Simulation summary

Task: estimate the HSE06 result for Co$_2$Ge$_4$TiZr$_2$ [Cm] (remark: doubtful: it includes the strain energy of another functional's geometry).
Answer: Co$_2$Ti$_3$Ge$_4$–Co$_2$Zr$_3$Ge$_4$ mixing energy (C2/m endmembers as reference) -9.477 meV atom⁻¹